{"formula": "oxygen interstitial (O_i) in the vicinity of the monolayer WSe2/a-HfO2 interface", "case": "0.1 Å into the monolayer WSe2 from interface 1, bonded to 1 Hf + 1 Se at charge 0, bonded to 3 Hf at charge -2", "xc": "HSE06+D3(BJ)", "remark": "one site in one model; shallow levels aren't counted; the defect moves or rebonds away from this site; its depth differs with its charge", "charge state stable throughout the bandgap of single-layer WSe2 [e]": -2}